gas-phase dissociative ionization e⁻ + Et2O → OEt + C2H5⁺ + 2 e⁻, parent molecule: diethyl ether; r2SCAN-D4//ωB97X-D3(BJ) (remark: a structure keeps a stray imaginary mode); thermochemical threshold energy at 0 K 11.47 eV
SiH4 adsorbed on the mixed cobalt/silicon-terminated (100) face of CoSi already covered with 8.5 chlorine atoms per square nanometer, simulation cell of 1.17 nm² in the surface plane; RPBE//rev-vdW-DF2 (remark: a rough estimate, and no saddle); energy to press the molecule through the layer, relative to the gas 1.33 eV
AlH(CH3)2F + RuF4 → Ru(CH3)F4 + AlH(CH3)F reaction with all species adsorbed on Al-terminated RuAl(100); r2SCAN+rVV10//rev-vdW-DF2 (remark: the same calculation in rev-vdW-DF2 missed its lab check; the barrier may be too low, as DFT didn't follow the whole path); activation barrier from the separately adsorbed reactants 1.57 eV
aqueous oxidation of the Si-As bond of Si(OH)3-AsH2 (a cluster model of arsenic-doped silicon) by peracetic acid, multistep oxidation in 1 M etchant with 3 extra explicit solvent waters; ωB97M-V/C-PCM//B3LYP-D4 (remark: this method missed its lab check; B3LYP-D4 and ωB97M-V disagree, so the saddle may be misplaced); Gibbs energy barrier at 25 °C (largest rise from the reactants or any minimum reached first) 90.0 kJ/mol; log10 of the Eyring rate per bond in s⁻¹ (25 °C, 1 mol/L of etchant) -3.0
P21/c Hf0.5Zr0.5O2 co-doped with 6.25% La and 6.25% Sc on the cation sublattice, charge-compensated by vacancies on 3.12% of O sites, cell and ions relaxed to zero stress, single Hf14Zr14La2Sc2O62 SQS cell; r2SCAN+rVV10; mean static permittivity (at fixed strain) 19.5; lowest principal static permittivity (at fixed strain) 17.0; middle principal static permittivity (at fixed strain) 19.8; highest principal static permittivity (at fixed strain) 21.8
HCHO adsorbed on Si-terminated NbSi2(10-12); RPBE//rev-vdW-DF2 (remark: the same calculation in rev-vdW-DF2 missed its lab check; the surface itself rearranges); adsorption energy (negative if bound) -1.10 eV; formation energy (against CH4(g), H2O(g) and H2(g)) 1.27 eV
COF2⁺ formation from gas-phase CF3O (e⁻ + CF3O → COF2⁺ + F + 2e⁻), parent molecule: trifluoromethoxy radical; CCSD(T)//ωB97X-D3(BJ) (remark: not checked against measurements); thermochemical threshold energy at 0 K 13.95 eV
amorphous SiO2 surface bearing 4.1 OH groups per nm², reaction O-H* + SiH2I2 → O-SiH2I* + HI, lateral cell area: 1.45 nm²; r2SCAN+rVV10 (remark: not checked against measurements; one patch of a glass that a learned potential made; the slab has a lower form); reaction energy (from the separated reactants to the adsorbed products) -0.64 eV; reaction energy (from the separated reactants to the separated products) -0.38 eV; desorption energy of the gaseous product 0.25 eV
3C-SiC [F-43m], vacancy of Si, net spin 2 μB at charge 0 and 3 μB at charge -1, in a metastable form at charge 0; DFT (r2SCAN) (remark: may be a broken-symmetry spin state); mass-weighted displacement ΔQ between the charge states (0/-1) 0.60 amu^½ Å; largest displacement of an atom between the charge states (0/-1) 0.05 Å
gas-phase dissociation Sn(OMe)4 → Sn(OMe)3 + OCH3; B2GP-PLYP-D3(BJ)//ωB97X-D3(BJ) (remark: not checked against measurements); bond dissociation energy at 0 K 3.11 eV
SiH3OC(CH3)(CHC(CH3)(O)) adsorbed on Ru/Si-terminated CsCl-type RuSi(110); rev-vdW-DF2 (remark: this method missed its lab check; a lower, chelated state may have been missed); adsorption energy (negative if bound) -2.21 eV; formation energy (against CH4(g), H2O(g), SiH4(g) and H2(g)) 2.93 eV
single Rh adatom at a B-type step on Rh(111) with 50% Ta in the edge row, at every other site; transition-state theory on PBEsol (remark: the same calculation in r2SCAN+rVV10 missed its lab check on barriers; the added element's arrangement is assumed); rate per path of hopping along the step's foot (25 °C) 0.026 s⁻¹; rate per path of hopping along the step's foot (100 °C) 16 s⁻¹; rate per path of hopping along the step's foot (250 °C) 24000 s⁻¹; rate per path of hopping along the step's foot (400 °C) 1.4e+06 s⁻¹
gas-phase dissociation GeCl2(OtBu) → GeCl(OtBu) + Cl; B2GP-PLYP-D3(BJ)//ωB97X-D3(BJ) (remark: not checked against measurements); bond dissociation energy at 0 K 1.86 eV
SiHOC(CH3)(CHC(CH3)(O))* → SiOC(CH3)(CHC(CH3)(O))* + H* on Ru(0001); RPBE//rev-vdW-DF2; activation barrier from the adsorbed reactant 0.28 eV
bare Ag(111), ordered monolayer of the phosphonic acid C10H6F17O3P (R-PO(OH)2 → RPO3H* + ½ H2, R = 1H,1H,2H,2H-perfluorodecyl), 2.32 molecules per nm², 1 per cell; rev-vdW-DF2 (remark: this kind of calculation missed its lab check; such changes were mostly too negative); change in work function on coating 0.79 eV
D513 Cu2Al3(11-20) with a flat, clean surface, surface cell area 142 Å²; LAK + Boltzmann transport (remark: the same calculation in r2SCAN missed its lab check on pure metals); diffuseness 1 - p of electron scattering (share of drift momentum lost, 0 if specular) 0.323; added resistivity times thickness per surface of a thick film (averaged over current directions) 9.20 μΩ cm nm; added resistivity times thickness per surface of a thick film (current along [0001]) 12.30 μΩ cm nm; added resistivity times thickness per surface of a thick film (current along [1-100]) 6.05 μΩ cm nm; diffuseness 1 - p of electron scattering (share of drift momentum lost, 0 if specular) (before relaxation) 0.294; added resistivity times thickness per surface of a thick film (if it were fully diffuse) 28.44 μΩ cm nm
CH3CHCH2* → CH3CCH2* + H* on the Si-terminated tetragonal WSi2(112) surface; rev-vdW-DF2 (remark: not checked against measurements); reaction energy (each species adsorbed separately) 0.05 eV
polar Pca2₁ phase of ZrO2 with 3.12 cat.% Ca and compensating vacancies on 1.56% of O sites, zero external stress, single Zr31CaO63 SQS cell, lowest-lying free (unconstrained) switching path found, 32-f.u. cell; r2SCAN+rVV10; volume per cation site (at the transition state) 33.99 Å³; calculated band gap (at the transition state) 4.33 eV
clean tungsten (110) surface, reaction [C6H5N]H* + Mo(NtBu)2(NMe2)2 → [C6H5N]Mo(NtBu)2(NMe2)* + HNMe2 (Mo(NtBu)2(NMe2)2 = bis(tert-butylimido)bis(dimethylamido)molybdenum) at a full inhibitor layer of aniline (bound by aniline → C6H6N* + ½ H2; 2.0 per nm²), lateral cell area 1.48 nm², under 10 Pa of gas; transition-state theory on optB88-vdW//r2SCAN+rVV10 (remark: not checked against measurements; from a constrained structure, not a true saddle; with estimated vibrations); Arrhenius activation energy of the reaction from the adsorbed state (250 °C) 0.25 eV; log10 of the rate constant of the reaction from the adsorbed state in s⁻¹ (250 °C) 6.9; log10 of the reverse rate constant in s⁻¹ (250 °C) 8.9; log10 of the reaction probability per collision (250 °C) -1.6
unsupported 6-cation-layer slab model of the rutile (P42/mnm) SnO2 (101) surface, HCl coverage of 1 per 27 Å² on each side; one-shot HSE06 on r2SCAN+rVV10 orbitals and geometries (remark: not checked against measurements); surface energy (mean of both faces, relative to the crystal and free HCl at 0 K) 0.48 J/m2; energy relative to the bulk rutile (P42/mnm) phase and free HCl at 0 K 135.5 meV per cation; energy change from the bare film (per HCl taken up, negative if favorable) -1.970 eV
interstitial O near the interface of amorphous HfO2 on amorphous InGaZnO4, 1.4 Å into the amorphous InGaZnO4 from interface 1, bonded to 1 O at charge +2, bonded to 1 Ga + 3 Zn at charge -2, Fermi level at the VBM of amorphous InGaZnO4, against O2 molecules; hybrid DFT (HSE06) (remark: one site in one model; includes a wider rearrangement of the stack; the defect moves or rebonds away from this site; not converged with the cell's size; not checked against measurements); formation energy (charge +2) -2.15 eV
gas-phase dissociative ionization e⁻ + NiH(acac) → NiH⁺ + acac + 2 e⁻, acac: acetylacetonato; r2SCAN-D4//ωB97X-D3(BJ) (remark: not checked against measurements); thermochemical threshold energy at 0 K 12.39 eV
amorphous indium gallium zinc oxide with an atomic ratio of In:Ga:Zn = 5:1:6, O atom (bonded to 1 In and 3 Zn; 3.91 Å from the defect) at an O vacancy holding one H (charge +1; as H on metal; the missing O was bonded to 2 In and 2 Zn; nearest metals Zn at 2.2 Å, In at 2.2 Å, Zn at 2.6 Å, Zn at 2.6 Å and In at 2.7 Å); HSE06 on r2SCAN geometries (remark: such values missed their lab check; a learned potential made the glass); quadrupole coupling C_Q of ¹⁷O 2.88 MHz
C dangling bond (backed by three C, a C on a Si site of the top layer) with added H near the interface of SiO2 on the polar faces of 4H-SiC (model 4), at a depth of 1.1 Å in 4H-SiC, measured from interface 1 between its Si face (0001) and SiO2; DFT (r2SCAN) (remark: one site in one model; shallow levels aren't counted; a lower structure may be missing); stable charge across the gap of 4H-SiC 0.00 e
polar o-phase (Pca21) HfO2 (011) film with 8 layers of metal ions and vacuum on both sides, polar direction c, strained +3% along both in-plane directions, no surface passivation, sides designated by the polarization of the bulk-truncated slab; r2SCAN+rVV10 (remark: not checked against measurements; the film left that phase as it relaxed, and what it became depends on the search); effective coordination number in cation layer 7 (counted from the polarization's positive face) 6.2; effective coordination number in cation layer 8 (counted from the polarization's positive face) 5.4
low-density a-InGaZnO4 model with ρ = 5.53 g·cm⁻³, O atom (bonded to 2 Ga and 1 Zn; 3.09 Å from the defect) at an O vacancy holding one H (charge -1; as H on metal; the missing O was bonded to 1 In, 1 Ga and 2 Zn; nearest metals Ga at 1.9 Å, Zn at 2.0 Å, In at 2.2 Å, Zn at 2.7 Å and Ga at 3.5 Å); DFT (r2SCAN) (remark: such values missed their lab check; a learned potential made the glass; it may ionize in a larger cell; metals trap two of the electrons, and in HSE06 such forms are almost never as stable as charge +1); quadrupole coupling C_Q of ¹⁷O 5.06 MHz; field-gradient asymmetry η 0.62
BAs [F-43m], in shear on (111) along [11-2], other stresses relaxed; RPBE; true shear stress (at 21% shear strain) 15.6 GPa; true shear stress (at 24.5% shear strain) 16.5 GPa; true shear stress (at 28% shear strain) 17.3 GPa; true shear stress (at 31.5% shear strain) 17.7 GPa; true shear stress (at 35% shear strain) 18.1 GPa; true shear stress (at 38.5% shear strain) 18.1 GPa
RhF* → Rh* + F* dissociation on Si-terminated RhSi(011) (MnP type, axes b < a < c); harmonic transition-state theory on r2SCAN+rVV10//rev-vdW-DF2 (remark: the same calculation in rev-vdW-DF2 missed its lab check on barriers; a bond is so stretched that an adsorbate may be little more than its pieces); log10 of the forward rate constant in s⁻¹ (200 °C) 9.4; log10 of the forward rate constant in s⁻¹ (300 °C) 9.9; log10 of the forward rate constant in s⁻¹ (400 °C) 10.3
two H at a single O vacancy site in amorphous In Zn oxide with In and Zn in the atomic ratio 1:3, mean of the values at the individual sites; HISS + transition-state theory with r2SCAN prefactors (remark: a learned potential made the glass; not checked against measurements; in r2SCAN it would probably ionise first at some sites; a larger cell would probably lower r2SCAN's barrier at some sites); log10 of the lowest-barrier hop's rate per second (charge 0, from two H on metals to one H on metal and a hydroxyl, at 100 °C) -6.1; log10 of the lowest-barrier hop's rate per second (charge 0, from two H on metals to one H on metal and a hydroxyl, at 250 °C) -0.7; log10 of the lowest-barrier hop's rate per second (charge 0, from two H on metals to one H on metal and a hydroxyl, at 400 °C) 2.4
TiO2 in the rutile structure with Sn occupying 1 of the Ti sites in 8 formula units, coherent (110) epitaxy on IrO2, film space group P1, axes as in ideal rutile, chosen so that a ≤ b; PBEsol on r2SCAN+rVV10 geometries (remark: not checked against measurements); mean Born effective charge of Ti along a 6.21 e; mean Born effective charge of Ti along b 6.21 e; mean Born effective charge of Ti along c 6.89 e; mean Born effective charge of Sn along a 4.84 e; mean Born effective charge of Sn along b 4.84 e; mean Born effective charge of Sn along c 5.28 e
gaseous Si(OH)3(OMe), name: trihydroxy(methoxy)silane; CCSD(T)//ωB97X-D3(BJ) (remark: not checked against measurements); vertical ionization energy 11.14 eV; adiabatic ionization energy 10.12 eV
AlN (wurtzite), In content 16.7% of cation sites, (0001) growth plane, -3% biaxial strain, disorder represented by a single quasi-random Al40In8N48 supercell; DFT-LDA (remark: not checked against measurements); static permittivity perpendicular to c (at fixed strain) 8.28; static permittivity along c (at fixed strain) 9.58